Simulation summary

When Cu5Fe3S6Cl2 (space group P-4m2) is calculated with DFT (r2SCAN), the volume per atom is 18.4 Å3/atom.
When Sn3In3Li2Na (space group Imm2) is calculated with DFT (r2SCAN), the E_form is -0.28 eV per atom.
We ran hybrid DFT (HSE06) on elpasolite YNaK2F6 and found that its calculated minimum direct energy gap is 8.58 eV.
We ran r2SCAN+rVV10 on Bi2YLiK2 (space group Ibam) and found that its total magnetic moment per atom is 0.00 μB/atom.
We ran DFT (r2SCAN) on Dy4Li6S9 (space group R3m) and found that its volume per atom is 20.5 Å3/atom.
When Mg7LaRbAs6 (space group R3) is calculated with hybrid DFT (HSE06), the calculated bandgap energy is 1.90 eV.
We ran DFT (r2SCAN) on Ag6Ba2K (space group P6/mmm) and found that its bulk modulus is 33 GPa.
When YbCs2Cl4 (space group I4/mmm) is calculated with DFT (r2SCAN), the total magnetic moment per atom is 0.00 μB/atom.
We ran DFT (r2SCAN) on melilite-type CoBa2Ge2O7 and found that its E_form is -2.28 eV per atom.
We ran DFT (LDA) on Nb3RhS6 (space group P6_322) and found that its total magnetic moment per atom is 0.00 μB/atom.
We ran r2SCAN, averaged at 300 K on BiAcBa2O6 (space group I4/m) and found that its average hole effective mass is 1.22 m0.
When Bi4O5Se (space group C2/c) is calculated with hybrid DFT (HSE06), the calculated minimum direct energy gap is 1.95 eV.
When Ni4MgLi3O8 (space group P-1) is calculated with DFT (r2SCAN), the calculated bandgap energy is 0.19 eV.
We ran DFT (r2SCAN) on Al4Ga2ZnTi3 (space group Cmmm) and found that its modulus of rigidity is 83 GPa and its modulus of elasticity is 201 GPa.
We ran DFT (r2SCAN) on MnZrAs2 (space group I-42d) and found that its E_form is -0.52 eV per atom.
We ran r2SCAN+rVV10 on ThOsBr (space group P4/nmm) and found that its total magnetic moment per atom is 0.00 μB/atom.
When Ti2Ni2Be15 (space group R-3m) is calculated with DFT (r2SCAN), the total magnetic moment per atom is 0.00 μB/atom.
When MoCl3·H2O (space group P-1) is calculated with DFT (PBE), the highest magnetic moment on any atom is 1.04 μB, the magnetization is 0.00 T and the energy gain of the FM state over the most stable alternative spin configuration is -415 meV per magnetic atom.
When copper chromate (CuCrO4) (space group I-4) (element: Li) is calculated with the filling of voids (a learned potential's choice of filling), the inserted Li per f.u. is 1.
We ran DFT (r2SCAN) on BaP2N4 (space group P6_322) and found that its high-frequency dielectric constant ε_∞ (r2SCAN) is 4.37.
When CrOCl (space group Pmmn) is calculated with r2SCAN+U, the calculated bandgap energy is 1.89 eV. Experimentally, CrOCl (Pmmn) has a band gap of 2.8 eV (bulk).
We ran r2SCAN+rVV10 on FeSc2O5H (space group P-3m1) and found that its theoretical density is 3.93 g/cm3, its energy above the convex hull of competing phases is 57 meV/atom and its E_coh per atom is 6.11 eV per atom.
We ran DFT (r2SCAN) on Co5Lu (space group F-43m) and found that its theoretical density is 9.96 g/cm3, its energy above the convex hull of competing phases is 87 meV/atom, its E_coh per atom is 4.70 eV per atom and its Fermi-level density of states is 0.89 per eV per atom.
When SnAu2Mn6 (space group Cmcm) is calculated with DFT (r2SCAN), the calculated bandgap energy is 0.00 eV.